r2SCAN+rVV10 run on TiO2(101) (anatase), bare, reaction SiH(NMe2)3 → SiH(NMe2)2* + NMe2* (dissociative adsorption), lateral cell size 1.16 nm² (remark: charges from the smooth valence density) finished: total Bader charge of the atoms that came from the gas, at the transition state = 0.34 e, combined Bader charge of the gas-phase-derived atoms in the adsorbed product state = 0.54 e